Calculated properties

PBEsol predicts that a neutral Ag vacancy (site 1 of 5) in Ag5In3 [P3m1] (32-atom cell) has a density of electronic states g(E) within roughly 0.4 eV on either side of the Fermi level of 0.327 states/eV per atom.

r2SCAN predicts that Pt4TiPd3Si2Ge2 [I4mm] has a density of electronic states g(E) within roughly 0.4 eV on either side of the Fermi level of 0.429 states/eV per atom and an enthalpy of mixing ΔH_mix from the P4mm end members Pt2Pd2SiGe and Pt2Ti2SiGe of 48.06 meV per atom.

HSE06 predicts that a (110) slab of L21 SnRu2Mn (6.5 Å film) (remark: not the ground state) has a density of electronic states g(E) within roughly 0.2 eV on either side of the Fermi level of 0.436 states/eV per atom and a largest on-site spin moment of 4.386 Bohr magnetons.

PET-MAD-S 1.6 (machine-learned potential) predicts that the (11-20) surface of Nb2CN [P-6m2] (7.5 Å film) has a surface energy of 3.1 J m⁻².

HSE06 predicts that a film, in (110) orientation, of AgAu8Pd2 (about 8 Å thick (on the ordered crystal's own axes), with Cu for the outermost Au) has a density of electronic states g(E) within roughly 0.2 eV on either side of the Fermi level of 0.234 states/eV per atom.

HSE06 predicts that a (10-10) slab of D019 InTi3 (10.1 Å film) has a density of electronic states g(E) within roughly 0.2 eV on either side of the Fermi level of 0.867 states/eV per atom.

vdW-DF2 predicts that an Y substitutional on Sr in TiSrBaS4 [P2_1/m] (1 in 4) has a net magnetic moment of the simulation cell (spin only) of 0.979 Bohr magnetons and a largest on-site spin moment of 0.347 Bohr magnetons.

PBEsol predicts that a (10-10) slab of AlNiSc [P-62m] (5.9 Å film) has a density of electronic states g(E) within roughly 0.2 eV on either side of the Fermi level of 0.894 states/eV per atom.

PBEsol predicts that B substituting for P in ZrIrP [Pnma] (1 in 8) has a substitution energy of 1.4 eV.

r2SCAN+D3(BJ) gives a (101) slab of ZnZr2Mg2 [I4/mmm] (9.3 Å film) a WF of 3.4 eV.

r2SCAN+D3(BJ) gives CdO [Fm-3m] a theoretical density of 8.181 g cm⁻³, a mean nearest-neighbour distance of 2.353 Å, a cell length a of 4.706 Å and an average distance between Cd and its 2 nearest neighbours of 2.353 Å. Measurements on CdO (Fm-3m) find a density of 8.15 g/cm³ (rock-salt) and a = 4.695 Å (cubic).

BLYP gives a (010) slab of ordered Mg0.5Cd0.5Te [Cm] (6.9 Å film) (remark: doubtful: it includes the strain energy of another functional's geometry) a surface energy of 0.3 J m⁻².

MS0 predicts that a (11-20) slab of HgNa2K2As2 [R-3m] (5.3 Å film) has a theoretical band gap Eg of 1.1 eV.

SCAN predicts that Cr6NbGe6 [P6/mmm] has a density of electronic states g(E) within roughly 0.4 eV on either side of the Fermi level of 0.824 states/eV per atom.

r2SCAN gives a neutral Pt vacancy in MgPt2Si2 [C2/m] (30-atom cell, from the pure elements) a formation enthalpy of 2.5 eV.

vdW-DF3-opt1 gives a film, in (110) orientation, of InCuAuHf (about 9 Å thick, with Ni for the outermost Cu) a theoretical band gap Eg of 0.0 eV.